First-principles data

Crystal; Space group; Case; Theory; Remark; Result
RbLuBeF6; P21/m; -; r²SCAN; without LO-TO splitting; highest zone-center phonon frequency 851 cm⁻¹
Sb2OTe2; C2/m; -; HSE06+SOC; -; "undoped carriers of each sign (300 K) 4.5e+16 per cm³; undoped carriers of each sign (600 K) 4.1e+18 per cm³; undoped carriers of each sign (900 K) 2.2e+19 per cm³"
Mg3TeSe2; Cc; -; r2SCAN+rVV10 and r2SCAN; signs depend on the cell's orientation; "piezoelectric strain coefficient (d11) 3.7 pC/N; piezoelectric strain coefficient (d12) -3.7 pC/N; piezoelectric strain coefficient (d13) -0.1 pC/N; piezoelectric strain coefficient (d15) 5.2 pC/N; piezoelectric strain coefficient (d24) 5.5 pC/N; piezoelectric strain coefficient (d26) -7.5 pC/N"
β-TeO2; Pbca; p-type transport; HSE06+SOC; -; "Seebeck coefficient at 900 K (doping 1e+18 per cm³) 752 μV/K; Seebeck coefficient at 900 K (doping 1e+19 per cm³) 554 μV/K; Seebeck coefficient at 900 K (doping 1e+20 per cm³) 359 μV/K; Seebeck coefficient at 900 K (doping 1e+21 per cm³) 183 μV/K"
Sr2AlNbO6; Fm-3m; at 300 K; r²SCAN; -; "median free path (heat carriers) 6.5 nm; median speed (heat carriers) 3.6 km/s; median lifetime (heat carriers) 1.8 ps"
Al2TeO6; P42/mnm; -; r²SCAN; -; "strongest infrared line 541 cm-1; strongest infrared line's intensity 2448 km/mol; total infrared intensity 7209 km/mol; highest polar longitudinal frequency 861 cm-1"
Ho2O2(SO4); C2/c; holes; r2SCAN+SOC; -; "Seebeck coefficient at 300 K (doping 1e+18 per cm³) 783 μV/K; Seebeck coefficient at 300 K (doping 1e+19 per cm³) 585 μV/K; Seebeck coefficient at 300 K (doping 1e+20 per cm³) 386 μV/K; Seebeck coefficient at 300 K (doping 1e+21 per cm³) 190 μV/K"
Y2Pd2O7; Fd-3m; -; r²SCAN; -; formation energy -2.15 eV per atom